DFT results

We ran BEEF-vdW on a neutral S-site vacancy (v_{S}) (3-fold site) in V4PdS8 (space group No. 119) (26-atom cell, chemical potentials of the pure elements) (remark: doubtful: it includes the strain energy of another functional's geometry) and found that its formation energy is 1.48 eV.

We ran PET-OMat-S (machine-learned potential) on a neutral C vacancy (next to 6 Zr) in HfZrC2 (space group P-3m1) (36-atom cell, from the pure elements) and found that its formation energy is 0.96 eV.

When a neutral Ge-on-Zr antisite (GeZr) (4-fold site) in Zr3GeO8 (space group No. 121) (24-atom cell, chemical potentials of the pure elements) is calculated with r²SCAN-L (remark: doubtful: it includes the strain energy of another functional's geometry), the formation energy is 6.14 eV.

When a neutral B interstitial in Zr2MoB6 (space group P6/mmm) (27-atom cell, from the pure elements) is calculated with DFT (PBEsol), the formation energy is 3.97 eV.

We ran optB88-vdW on a neutral Nb-site vacancy (VNb) in TiNbZn4 (space group No. 216) (24-atom cell, chemical potentials of the pure elements) (remark: doubtful: it includes the strain energy of another functional's geometry) and found that its formation energy is 1.50 eV.

We ran r2SCAN meta-GGA on a neutral Pt vacancy (4-fold site) in Ca2TiPt3Si4 (space group P-4m2) (30-atom cell, from the pure elements) and found that its formation energy is 3.73 eV.

We ran PET-MAD-S 1.6 (machine-learned potential) on a neutral Ag-site vacancy (VAg) (site 2 of 4) in Ag7Cu2 (space group No. 12) (Cu-rich environment, 36 atoms per supercell) and found that its formation energy is 0.90 eV.

When a neutral Se-on-Te antisite (SeTe) in Pt3S2Se2Te2 (space group No. 12) (27-atom cell, chemical potentials of the pure elements) is calculated with PET-OMAD-S (machine-learned potential) (remark: doubtful: it includes the strain energy of another functional's geometry), the formation energy is -0.09 eV.

We ran HSE06 hybrid DFT on a neutral Mo vacancy in VMoMn4 (space group F-43m) (24-atom cell, from the pure elements) (remark: doubtful: it includes the strain energy of another functional's geometry) and found that its formation energy is 3.69 eV.

We ran HSE06 hybrid DFT on a neutral Zr-on-Sc antisite (6-fold site) in Sc2Zr3Zn2 (space group R3m) (28-atom cell, from the pure elements) (remark: doubtful: it includes the strain energy of another functional's geometry) and found that its formation energy is 0.50 eV.

When a neutral Au-site vacancy (VAu) (next to 3 Ge) in Ba4Au5Ge3 (space group No. 8) (36-atom cell, chemical potentials of the pure elements) is calculated with PET-OMat-S (machine-learned potential), the formation energy is 1.43 eV.

When a neutral C vacancy (next to 1 Mo, 3 Ta and 2 V) in Ta4VMoC4 (space group P-1) (30-atom cell, from the pure elements) is calculated with r2SCAN meta-GGA, the formation energy is 0.62 eV.

When a neutral W-site vacancy (VW) (site 1 of 2) in TaW2MoSe8 (space group No. 8) (24-atom cell, chemical potentials of the pure elements) is calculated with r²SCAN+D3(BJ), the formation energy is 4.76 eV.

We ran PET-OMAD-S (machine-learned potential) on a neutral Ga-on-Pt antisite (GaPt) (11-fold site) in Pt5GaP (space group No. 123) (28-atom cell, chemical potentials of the pure elements) and found that its formation energy is 0.31 eV.

When a neutral Rh-on-S antisite (site 2 of 4) in kingstonite (Rh3S4) (space group C2/m) (42-atom cell, S-rich) is calculated with DFT (PBEsol), the formation energy is 5.25 eV.

We ran r2SCAN meta-GGA on a neutral Te-site vacancy (VTe) (site 4 of 5) in MgHg3ZnTe5 (space group No. 8) (30-atom cell, chemical potentials of the pure elements) and found that its formation energy is 3.80 eV.

When a neutral As-site vacancy (VAs) (site 2 of 2) in Y4As3Te (space group No. 194) (48-atom cell, chemical potentials of the pure elements) is calculated with HSE06 hybrid DFT (remark: doubtful: it includes the strain energy of another functional's geometry), the formation energy is 4.36 eV.

We ran HSE06 hybrid DFT on a neutral O interstitial in LaTiO3 (space group R-3c) (30-atom cell, from the pure elements) (remark: doubtful: it includes the strain energy of another functional's geometry) and found that its formation energy is -2.94 eV.

We ran r2SCAN meta-GGA on the neutral B interstitial (B_{i}) in HfRhAs (space group No. 62) (24-atom cell, chemical potentials of the pure elements) and found that its formation energy is 2.81 eV.

We ran PET-OMat-S (machine-learned potential) on a neutral vanadium-site vacancy (v_{V}) in Zr2VCo3 (space group No. 166) (24-atom cell, chemical potentials of the pure elements) and found that its formation energy is 1.95 eV.

When a neutral La-on-Mg antisite in MgLa7 (space group Fm-3m) (32-atom cell, Mg-rich) is calculated with r2SCAN meta-GGA, the formation energy is 0.33 eV.

When a neutral Mo-site vacancy (v_{Mo}) in VMo (space group No. 227) (V-rich environment, 32 atoms per supercell) is calculated with PET-OMat-S (machine-learned potential), the formation energy is 3.39 eV.

We ran r2SCAN meta-GGA on a neutral vanadium-on-Co antisite in V4Fe3Co (space group No. 123) (32-atom cell, chemical potentials of the pure elements) (remark: doubtful) and found that its formation energy is -0.06 eV.

When a neutral Al vacancy (11-fold site) in NbCoAl5 (space group P4/mmm) (28-atom cell, from the pure elements) is calculated with TM (remark: doubtful: it includes the strain energy of another functional's geometry), the formation energy is 1.96 eV.